Calculations on Ca$_{5}$Sr$_{4}$Ba$_{2}$ (No. 12) with r2SCAN yield an elastic stiffness C44 of 7.3 GPa, an elastic stiffness C55 of 3.4 GPa, an elastic stiffness C66 of 8.4 GPa, an elastic stiffness C15 of -0.5 GPa, an elastic stiffness C25 of 1.0 GPa and an elastic stiffness C35 of -0.8 GPa.
Calculations on CuNi$_{3}$ (No. 139) with r2SCAN yield an elastic stiffness C11 of 273 GPa, an elastic stiffness C12 of 172 GPa, an elastic stiffness C13 of 171 GPa, an elastic stiffness C33 of 270 GPa, an elastic stiffness C44 of 131 GPa and an elastic stiffness C66 of 124 GPa.
With r2SCAN, we obtain for ULi$_{2}$S$_{3}$ (No. 12) an elastic stiffness C46 of -4.7 GPa.
With r2SCAN, we obtain for VScSi (No. 129) an elastic stiffness C11 of 146 GPa, an elastic stiffness C12 of 147 GPa, an elastic stiffness C13 of 72.8 GPa, an elastic stiffness C33 of 237 GPa, an elastic stiffness C44 of 82.4 GPa and an elastic stiffness C66 of 125 GPa.
Calculations on PdCa$_{2}$O$_{3}$ (No. 71) with r2SCAN yield an elastic stiffness C44 of 93.8 GPa, an elastic stiffness C55 of 40.3 GPa and an elastic stiffness C66 of 25.6 GPa.
With r2SCAN, we obtain for SnAu$_{5}$Mg$_{6}$ (No. 71) an elastic stiffness C44 of 49.5 GPa, an elastic stiffness C55 of 12.7 GPa and an elastic stiffness C66 of 50.2 GPa.
Calculations on C10H7Br2NO2 (P-1) with r²SCAN+rVV10 yield an elastic stiffness C24 of -2.1 GPa, an elastic stiffness C25 of 0.2 GPa, an elastic stiffness C26 of -0.3 GPa, an elastic stiffness C34 of 4.3 GPa, an elastic stiffness C35 of 0.4 GPa and an elastic stiffness C36 of 0.8 GPa.
Calculations on C18H24N6O6S2 (P-1) with r²SCAN+rVV10 yield an elastic stiffness C24 of -1.6 GPa, an elastic stiffness C25 of -1.7 GPa, an elastic stiffness C26 of 1.0 GPa, an elastic stiffness C34 of 0.1 GPa, an elastic stiffness C35 of -3.7 GPa and an elastic stiffness C36 of -0.4 GPa.
With r2SCAN, we obtain for Ca$_{2}$Sc$_{2}$CBi$_{2}$ (No. 139) an elastic stiffness C11 of 144 GPa, an elastic stiffness C12 of 37.1 GPa, an elastic stiffness C13 of 19.9 GPa, an elastic stiffness C33 of 110 GPa, an elastic stiffness C44 of 25.9 GPa and an elastic stiffness C66 of 65.4 GPa.
With r2SCAN, we obtain for NiCr$_{4}$V$_{5}$ (No. 123) an elastic stiffness C11 of 271 GPa, an elastic stiffness C12 of 77.9 GPa, an elastic stiffness C13 of 80.7 GPa, an elastic stiffness C33 of 281 GPa, an elastic stiffness C44 of 46.9 GPa and an elastic stiffness C66 of 55.9 GPa.
Calculations on Rh$_{2}$MnCr (No. 123) with r2SCAN yield an elastic stiffness C11 of 248 GPa, an elastic stiffness C12 of 109 GPa, an elastic stiffness C13 of 148 GPa, an elastic stiffness C33 of 250 GPa, an elastic stiffness C44 of 140 GPa and an elastic stiffness C66 of 136 GPa.
Calculations on YZnAl2 (Cmcm) with r2SCAN yield an elastic stiffness C44 of 36.0 GPa, an elastic stiffness C55 of 73.6 GPa and an elastic stiffness C66 of 62.2 GPa.
Calculations on Cu$_{2}$Ba$_{3}$Sb$_{4}$ (No. 12) with r²SCAN+rVV10 yield an elastic stiffness C11 of 67.1 GPa, an elastic stiffness C12 of 26.4 GPa, an elastic stiffness C13 of 19.3 GPa, an elastic stiffness C22 of 105 GPa, an elastic stiffness C23 of 34.6 GPa and an elastic stiffness C33 of 58.0 GPa.
With r2SCAN, we obtain for Au$_{3}$MgSr$_{3}$ (No. 12) an elastic stiffness C46 of 1.2 GPa.
With r²SCAN+rVV10, we obtain for CrPSe$_{3}$S (No. 12) an elastic stiffness C44 of 5.9 GPa, an elastic stiffness C55 of 14.1 GPa, an elastic stiffness C66 of 43.9 GPa, an elastic stiffness C15 of 1.0 GPa, an elastic stiffness C25 of 4.4 GPa and an elastic stiffness C35 of -2.0 GPa.
Calculations on C30H24CoN4O8 (P-1) with r²SCAN+rVV10 yield an elastic stiffness C45 of -12.4 GPa, an elastic stiffness C46 of -3.7 GPa and an elastic stiffness C56 of -1.3 GPa.